Calculated properties

We ran DFT-r2SCAN on S on O's site in InGaZnO4 in P2/m (with its cations ordered, on the O site with 1 Ga + 3 In neighbours at a mean 2.15 Å, net spin 1 μB at charge +5 and 0 μB at charge +4, in a metastable form at charge +4) (remark: it has rearranged away from the named sites; one charge is never the lowest (negative U); an unsure charge correction; one charge would lose its carrier to a band) and found that its generalized coordinate change ΔQ, charge states +5/+4 is 2.69 amu^½ Å and its largest single-atom relaxation between charge states +5 and +4 is 0.31 Å.
When ζ-Nb$_2$O$_5$ is calculated with r2SCAN+rVV10//rev-vdW-DF2 (remark: not checked against measurements; has imaginary modes), the heat of formation at 298 K from solid niobium and O$_2$ gas at 1 bar, with harmonic phonons is -2.921 eV atom⁻¹.
When pentakis(dimethylamido)tantalum adsorbed on a full inhibitor layer of aniline (bound by aniline → C6H6N* + ½ H2; 2.0 per nm²) on clean (110) surface of tungsten (1.48 nm² cell) is calculated with transition-state theory on optB88-vdW//r2SCAN+rVV10 (remark: not checked against measurements; with estimated vibrations), the Arrhenius activation energy for molecular desorption (250 °C) is 1.15 eV, the log10 of the molecular desorption rate constant in s⁻¹ at 150 °C is 5.9, the log10 of the molecular desorption rate constant in s⁻¹ at 250 °C is 8.5 and the log10 of the molecular desorption rate constant in s⁻¹ at 350 °C is 10.3.
When (di-sec-butylamino)silane adsorbed on α-cristobalite SiO2(101) with 4.9 single silanols per nm² (coverage 0.61 per nm², intact) is calculated with HSE06-D3//r2SCAN+rVV10 (remark: the same calculation in r2SCAN+rVV10 missed its lab check), the adsorption energy, defined as E(adsorbate/surface) − E(surface) − E(free adsorbate) is -0.80 eV.
When an I atom (bonded to Ti, and to 3 Ru of the surface; one of 2 alike) of intact adsorbed TiI4 on O(2×2)/Ru(0001) surface with hcp-site O at 1/4 ML coverage (coverage 0.99 per nm²) is calculated with RPBE ΔSCF on r2SCAN+rVV10 geometries (remark: its lab check passed, but had no case like this; partly dissociated, with a bond stretched by over 18%; at best metastable, as a reacted form is lower; a bond of the surface opens), the I 3d5/2 core-level binding energy relative to E$_F$ (calibrated against one experimental peak) is 619.99 eV.
When hydrogen interstitial defect in a-Ga-Zn-O, Ga/Zn = 5/1 (mean over 4 sites with 1 Ga + 1 Zn around the hydroxyl's O, Fermi level at the conduction band minimum, against ½H2) is calculated with DFT-HSE06 (remark: a learned potential made the glass; not checked against measurements), the E$_f$ (q = +1) is -0.12 eV.
When a F interstitial in bixbyite In$_2$O$_3$ in Ia$\bar{3}$ (charge 0, spin 1/2, about C1 symmetry, nucleus: O with 4 In at 2.14 to 2.23 Å, 2.67 Å from the atom with the most spin) is calculated with r2SCAN on HSE06 geometries (remark: in a test radical the isotropic part was over 25% off the all-electron value), the a$_{iso}$(¹⁷O) is -15.0 MHz and the ¹⁷O anisotropic HFCC A$_{aniso}$ (A∥ = A$_{iso}$ + 2A_aniso) is -14.6 MHz.
We ran HSE06 ΔSCF on a Ge atom (bonded to 2 Si at 2.41 to 2.53 Å and 1 Ge at 2.44 Å; 2.0 Å from the defect's centre; 5.8 Å into the Si0.75Ge0.25 from the interface) at a Si vacancy (charge 0; 4.8 Å into the Si0.75Ge0.25 from the interface) in a stack of Si$_{0.75}$Ge$_{0.25}$(001)/SiO$_2$ heterostructure with the Si$_{0.75}$Ge$_{0.25}$ epitaxially strained to Si (remark: atoms' shifts narrowly missed their lab check; one small model of the interface; the alloy is an ordered stand-in) and found that its XPS binding-energy shift of Ge 2p from the same atom's defect-free value is 0.02 eV.
When the reaction Mg (adatom) + In (top layer) → Mg (top layer) + In (adatom) (an adatom's exchange into the top layer) on clean (11$\bar{2}$0) face of InN (1.40 nm² cell) is calculated with transition-state theory on HSE06-D3(BJ)//r2SCAN+rVV10 (remark: not checked against measurements), the log10 of the rate constant in s⁻¹ at 400 °C is 8.0, the log10 of the rate constant in s⁻¹ at 550 °C is 8.8 and the log10 of the rate constant in s⁻¹ at 700 °C is 9.4.
We ran ωB97M-V//PBE0-D3(BJ) on gaseous NiBr2 and found that its ground-state spin multiplicity is 3.
When Sb-substituted polar orthorhombic Hf$_{0.5}$Zr$_{0.5}$O$_2$ with Sb on 18.8% of cation sites and 4.69% of the O sites vacant to compensate it (stress-free, one quasi-random Hf13Zr13Sb6O61 cell) is calculated with DFT-PBEsol (remark: not checked against measurements; uncertain, as one strain is very soft), the Hill average of the bulk modulus, K$_H$ is 161 GPa and the modulus of rigidity (Hill average) is 79 GPa.
When the gas-phase dissociative electron attachment e⁻ + Si(nPr)Cl2 → SiCl2⁻ + nPr is calculated with B2GP-PLYP-D3(BJ)//ωB97X-D3(BJ) (remark: not checked against measurements), the reaction threshold energy from thermochemistry at 0 K is 0.77 eV.